First-principles data

When MgFeCr4O8 (Imm2) (-0.75% uniaxial strain along [100]) is calculated with r2SCAN, the max. atomic spin moment m_s is 3.564 μB.
We ran revPBE on MgSiN₂ (R3̄m, No. 166) and found that its total energy with respect to the Pna21 structure is 306.4 meV atom⁻¹.
We ran SevenNet-0 (machine-learned potential) on HfTaSiO₆ (Imm2, No. 44) and found that its E_f is -2.51 eV/atom.
We ran PBE on ZrO2 (Pca21) (-1.5% uniaxial strain along [010]) and found that its longest Zr–neighbour distance in the first coordination sphere is 2.293 Å and its mean strain normal to the load axis is 0.432 %.
We ran MACE-MPA-0 (machine-learned potential) on Ga4SiO8 (C2/m) and found that its E_f is -2.17 eV/atom.
We ran PBEsol on ordered Sn₀.₁₂₅Ge₀.₁₂₅Si₀.₇₅O₂ (C2, No. 5) ((010) in-plane biaxial strain of -1%) and found that its orientationally averaged effective hole mass (harmonic average) is 3.215 mₑ, its E_strain is 0.623 meV atom⁻¹ and its mean in-plane stress σ_∥ (positive = tensile) is -0.416 GPa.
When Nb₂SnO₆ (P3̄m1, No. 164) (fixed Nb₂TiO₆ cell) is calculated with PBEsol, the average nearest-neighbor distance ⟨d_NN⟩ is 2.032 Å and the avg. NN distance at the Sn site (8 neighbors) is 2.205 Å.
When ordered Sn₀.₅Ge₀.₅AlO₃ (R3, No. 146) ((0001) in-plane biaxial strain of +2.4%) is calculated with PBEsol, the theoretical smallest direct gap is 1.619 eV.